Simulation summary

ZnSnO<sub>3</sub> in non-crystalline form, reaction Sn-O + NH3 → Sn-NH2 + H-O of one molecule with one Sn-O bond, one representative 2.03 Å bond, the attacked tin having 6 O neighbours and the leaving O having 1 Zn and 2 Sn neighbours at 106° and 128° from the bond, at the transition state
functional: r2SCAN+rVV10
remark: a learned potential made the glass; other bonds change too; a higher saddle may lie on the way
r(Sn_attacked–O_leaving): 2.97 angstrom
distance of the molecule's nitrogen atom from the attacked tin atom: 2.08 angstrom
distance of the transferred hydrogen atom from the molecule's nitrogen atom: 1.45 angstrom
O···H distance (leaving atom to transferred atom): 1.03 angstrom